When rock-salt CV (Fm-3m, #225) is calculated with GGA-PBEsol, the compression modulus is 329 GPa.
Experimentally, Tc (P63/mmc) has a bulk modulus of 281 GPa. We ran SevenNet-l3i5 (machine-learned potential) on hcp Tc (P63/mmc) and found that its compression modulus is 292 GPa.